amorphous HfO2 with 6.7 OH/nm², reaction O-H* + HfCl4 → O-HfCl3* + HCl at a full inhibitor layer of butyl(dimethylamino)dimethylsilane (bound by SiMe2(nBu)(NMe2) + H* → SiC6H15* + C2H7N; 2.5 per nm²), less one molecule per cell,, in-plane cell area 1.19 nm² by r2SCAN+rVV10 (remark: one patch of a glass that a learned potential made) → reacting H-Cl distance at the transition state 1.34 Å, reacting Hf-O distance at the transition state 1.92 Å, reacting O-H distance at the transition state 1.72 Å, reacting Hf-Cl distance at the transition state 2.87 Å
clean Mo(110) surface, reaction Si(OH)(OtBu)3 → Si(OtBu)3* + OH* (Si(OH)(OtBu)3 = tris(tert-butoxy)(hydroxy)silane) at a full inhibitor layer of (dimethylamino)trimethylsilane (bound by SiMe3(NMe2) → SiC5H14N* + ½ H2; 2.0 per nm²), less one molecule per cell,, 1.54 nm² periodic slab, gas held at 10 Pa by transition-state theory on optB88-vdW//r2SCAN+rVV10 (remark: not checked against measurements; from a constrained structure, not a true saddle; the product can fall back, so it assumes a further step that takes 1 s; with estimated vibrations) → log10 of the net rate per site in s⁻¹, ignoring competing reactions (150 °C) -1.8, log10 of the net rate per site in s⁻¹, ignoring competing reactions (250 °C) -3.2, log10 of the net rate per site in s⁻¹, ignoring competing reactions (350 °C) -5.3
amorphous Al2O3 with 7.2 OH/nm², reaction O-H* + InMe3 → O-InMe2* + CH4 (InMe3 = trimethylindium) at a full inhibitor layer of (dimethylamino)trimethylsilane (bound by SiMe3(NMe2) + H* → SiC3H9* + C2H7N; 2.7 per nm²), less one molecule per cell,, 1.11 nm² periodic slab, gas held at 10 Pa by transition-state theory on HSE06-D3(BJ)//r2SCAN+rVV10 (remark: not checked against measurements; one patch of a glass that a learned potential made; the slab has a lower form; with estimated vibrations) → Arrhenius activation energy of the reaction from the adsorbed state (250 °C) 0.88 eV, log10 of the rate constant of the reaction from the adsorbed state in s⁻¹ (250 °C) 4.7, log10 of the reverse rate constant in s⁻¹ (250 °C) -7.2, Arrhenius activation energy of desorption of the gaseous product (250 °C) 0.28 eV, log10 of the rate constant of desorption of the gaseous product in s⁻¹ (250 °C) 12.0, log10 of the reaction probability per collision (250 °C) -2.5
clean Ru(0001) surface, reaction Hf(NMe2)4 → Hf(NMe2)3* + NMe2* (Hf(NMe2)4 = tetrakis(dimethylamido)hafnium) at a full inhibitor layer of pentanenitrile (bound by BuCN → C5H8N* + ½ H2; 2.5 per nm²), 1.57 nm² periodic slab, gas held at 10 Pa by transition-state theory on optB88-vdW//r2SCAN+rVV10 (remark: not checked against measurements; an unconfirmed saddle; the inhibitors move aside, over an unknown barrier; with estimated vibrations) → log10 of the rate constant of the reaction from the adsorbed state in s⁻¹ (250 °C) -4.3
bare Cu(111), reaction [C5H9O2]* + HfCl4 → Cl* + [C5H9O2]HfCl3* at a full inhibitor layer of pivalic acid (bound by tBuCOOH → C5H9O2* + ½ H2; 3.4 per nm²), 1.48 nm² cell, gas at 10 Pa by transition-state theory on rev-vdW-DF2//r2SCAN+rVV10 (remark: not checked against measurements; a chelated product may be lower; a product has no bond to the surface, and might desorb; from a constrained structure, not a true saddle; the top may be a constrained point on the way into the layer; with estimated vibrations) → log10 of the reverse rate constant in s⁻¹ (250 °C) 0.8
(0001) surface of β-Si3N4 bearing 6.0 chlorine atoms and 6.0 NH groups per square nanometer, bis(cyclopentadienyl)ruthenium adsorbed, in-plane cell area 1.50 nm² by transition-state theory on r2SCAN+rVV10 (remark: not checked against measurements) → Arrhenius activation energy of molecular desorption (250 °C) 0.33 eV, log10 of the prefactor of molecular desorption in s⁻¹ (250 °C) 16.2, log10 of the rate constant of molecular desorption in s⁻¹ (150 °C) 12.2, log10 of the rate constant of molecular desorption in s⁻¹ (250 °C) 13.0
TiN (100), bare, hydridodimethylaluminium adsorbed on a full inhibitor layer of aniline (bound by aniline → C6H6N* + ½ H2; 4.5 per nm²), less one molecule per cell,, in-plane cell area 1.78 nm² by r2SCAN+rVV10 (remark: not checked against measurements) → molecular adsorption energy (negative if bound) -1.92 eV
clean W(110) surface, triethylaluminium adsorbed on a full inhibitor layer of aniline (bound by aniline → C6H6N* + ½ H2; 2.7 per nm²), in-plane cell area 1.48 nm² by optB88-vdW//r2SCAN+rVV10 (remark: not checked against measurements) → molecular adsorption energy (negative if bound) -1.38 eV